Calculated properties

Calculations on La3Ga5O12 (lanthanum gallium oxide) [Ia-3d] with r2SCAN yield a theoretical density of 6.26 g cm⁻³, an energy relative to competing phases of -1 meV per atom and an E_coh of 5.75 eV atom⁻¹.